With LAK on r²SCAN geometries, we obtain for an O atom (bonded to 1 In and 2 Ga; 3.71 Å from the defect) at an O vacancy holding one H (charge -1; as H on metal; the missing O was bonded to 1 In and 3 Ga; nearest metals Ga at 1.7 Å, Ga at 1.9 Å, Ga at 2.2 Å, In at 2.5 Å and Ga at 3.4 Å) in amorphous In-Ga oxide (In:Ga = 1:2) (remark: such values missed their lab check; a learned potential made the glass; it may ionize in a larger cell; metals trap two of the electrons, and in HSE06 such forms are almost never as stable as charge +1) a ¹⁷O quadrupolar coupling constant C_Q of 5.02 MHz.

Calculations on an O atom (bonded to 4 In at 2.19 to 2.36 Å) in a-InGaO (In:Ga = 3:1) (non-defective cell, melt-quench realization 6) with LAK on r²SCAN geometries (remark: such values missed their lab check; a learned potential made the glass) yield a ¹⁷O quadrupolar coupling constant C_Q of -2.53 MHz.

With LAK on r²SCAN geometries, we obtain for an O atom (bonded to 3 In; to 3 In and 1 Zn without the defect; 2.75 Å from the defect) at an O vacancy (charge 0; the missing O was bonded to 3 In; nearest metals In at 1.7 Å, In at 2.3 Å, In at 2.5 Å, In at 3.0 Å and In at 3.2 Å) in a-InZnO (In:Zn = 2:1) (remark: such values missed their lab check; a learned potential made the glass; the structure isn't a minimum in HSE06) a ¹⁷O quadrupolar coupling constant C_Q of 3.92 MHz.

With LAK on r²SCAN geometries, we obtain for an O atom (bonded to 3 Ga at 1.83 to 1.94 Å) in a-In–Ga–Zn–O with cation ratio In:Ga:Zn = 2:3:1 (non-defective cell, melt-quench realization 4) (remark: such values missed their lab check; a learned potential made the glass) a ¹⁷O quadrupolar coupling constant C_Q of 5.29 MHz.

With LAK on r²SCAN geometries, we obtain for an O atom (bonded to 4 In at 2.08 to 2.30 Å) in a-InZnO (In:Zn = 5:1) (non-defective cell, melt-quench realization 5) (remark: such values missed their lab check; a learned potential made the glass) a ¹⁷O quadrupolar coupling constant C_Q of 1.47 MHz.

Calculations on an O atom (bonded to 1 In and 3 Ga; 3.76 Å from the defect) at an O vacancy with one H 2.6 Å away (charge -1; as H on metal; the missing O was bonded to 1 In and 2 Ga; the metals nearest to the vacant site are Ga at 1.4 Å, In at 1.9 Å, Ga at 2.1 Å, Zn at 3.1 Å and Ga at 3.4 Å) in a-In–Ga–Zn–O with cation ratio In:Ga:Zn = 1:4:1 with r²SCAN (remark: such values missed their lab check; a learned potential made the glass; metals trap two of the electrons, and in HSE06 such forms are almost never as stable as charge +1) yield a ¹⁷O quadrupolar coupling constant C_Q of -2.30 MHz and a η (EFG) of 0.17.

With r²SCAN with semicore states, we obtain for an O atom (bonded to 2 In and 1 Zn at 1.97 to 2.11 Å) in a-In–Ga–Zn–O with cation ratio In:Ga:Zn = 3:2:1 (non-defective cell, melt-quench realization 4) (remark: such values missed their lab check; a learned potential made the glass) a ¹⁷O quadrupolar coupling constant C_Q of 4.48 MHz.

With HSE06 on r²SCAN geometries, we obtain for an O atom (bonded to 2 Ga and 1 Zn; to 2 Ga and 2 Zn without the defect; 3.25 Å from the defect) at an O vacancy (charge +2; the missing O was bonded to 1 Ga and 2 Zn; nearest metals Zn at 1.9 Å, Ga at 2.2 Å, Zn at 2.6 Å, Ga at 3.2 Å and Ga at 3.9 Å) in a-GaZnO (Ga:Zn = 1:2) (remark: such values missed their lab check; a learned potential made the glass; includes a lasting rearrangement of the glass) a ¹⁷O quadrupolar coupling constant C_Q of 5.79 MHz.

With HSE06 on r²SCAN geometries, we obtain for an O atom (bonded to 3 Zn; to 4 Zn without the defect; 1.61 Å from the defect) at interstitial H (charge +1; as a hydroxyl; nearest metals Zn at 2.3 Å, Zn at 2.4 Å, Zn at 2.6 Å, Zn at 2.7 Å and Zn at 2.8 Å) in a-InZnO (In:Zn = 1:5) (remark: such values missed their lab check; a learned potential made the glass; includes a lasting rearrangement of the glass) a ¹⁷O quadrupolar coupling constant C_Q of 3.09 MHz.

With LAK on r²SCAN geometries, we obtain for an O atom (bonded to 1 Ga and 3 Zn; 2.83 Å from the defect) at an O vacancy holding one H (charge +1; as H on metal; the missing O was bonded to 1 Ga and 2 Zn; nearest metals Ga at 1.8 Å, Zn at 1.9 Å, Zn at 2.4 Å, Zn at 3.3 Å and Zn at 3.6 Å) in a-GaZnO (Ga:Zn = 1:5) (remark: such values missed their lab check; a learned potential made the glass; the sign means little, as η is near 1) a ¹⁷O quadrupolar coupling constant C_Q of 1.98 MHz.

With LAK on r²SCAN geometries, we obtain for an O atom (bonded to 4 In; 3.27 Å from the defect) at interstitial H (charge -1; as a hydroxyl; nearest metals Ga at 2.6 Å, In at 2.7 Å, In at 2.7 Å, In at 2.8 Å and Ga at 3.0 Å) in a-InGaO (In:Ga = 2:1) (remark: such values missed their lab check; a learned potential made the glass; it may ionize in a larger cell; metals trap two of the electrons, and in HSE06 such forms are almost never as stable as charge +1) a ¹⁷O quadrupolar coupling constant C_Q of -2.20 MHz.

Calculations on an O atom (bonded to 2 In and 2 Zn; to 2 In and 1 Zn without the defect; 3.19 Å from the defect) at an O vacancy (charge +2; the missing O was bonded to 2 In and 2 Zn; nearest metals Zn at 2.2 Å, In at 2.5 Å, In at 2.6 Å, Zn at 2.7 Å and Zn at 3.1 Å) in amorphous In-Zn oxide (In:Zn = 1:2) with r²SCAN (remark: such values missed their lab check; a learned potential made the glass; the sign means little, as η is near 1) yield a ¹⁷O quadrupolar coupling constant C_Q of 2.74 MHz and a η (EFG) of 0.93.

With HSE06 on r²SCAN geometries, we obtain for an O atom (bonded to 1 In and 2 Ga; 2.72 Å from the defect) at an O vacancy holding two H (charge 0; as two H on metals; the missing O was bonded to 2 Ga and 2 Zn; nearest metals Zn at 1.9 Å, Ga at 2.0 Å, Ga at 2.1 Å, Zn at 2.4 Å and Zn at 3.4 Å) in a-In–Ga–Zn–O with cation ratio In:Ga:Zn = 1:3:2 (remark: such values missed their lab check; a learned potential made the glass) a ¹⁷O quadrupolar coupling constant C_Q of 5.73 MHz.

With LAK on r²SCAN geometries, we obtain for an O atom (bonded to 2 In and 1 Zn; 2.85 Å from the defect) at an O vacancy holding one H (charge -1; as H on metal; the missing O was bonded to 3 In and 1 Zn; nearest metals In at 1.8 Å, In at 2.2 Å, Zn at 2.2 Å, In at 2.3 Å and Zn at 3.7 Å) in a-In–Ga–Zn–O with cation ratio In:Ga:Zn = 2:1:2 (remark: such values missed their lab check; a learned potential made the glass; it may ionize in a larger cell; metals trap two of the electrons, and in HSE06 such forms are almost never as stable as charge +1) a ¹⁷O quadrupolar coupling constant C_Q of 5.46 MHz.

With r²SCAN with semicore states, we obtain for an O atom (bonded to 2 In and 1 Ga at 1.83 to 2.16 Å) in a-In–Ga–Zn–O with cation ratio In:Ga:Zn = 2:1:3 (non-defective cell, melt-quench realization 5) (remark: such values missed their lab check; a learned potential made the glass) a ¹⁷O quadrupolar coupling constant C_Q of 3.85 MHz.

Calculations on an O atom (bonded to 2 Ga and 1 Zn at 1.85 to 1.88 Å) (the higher in coupling of 2 such) in amorphous Ga-Zn oxide (Ga:Zn = 2:1) (defect-free, quenched sample 8) with r²SCAN with semicore states (remark: such values missed their lab check; a learned potential made the glass) yield a ¹⁷O quadrupolar coupling constant C_Q of 5.49 MHz.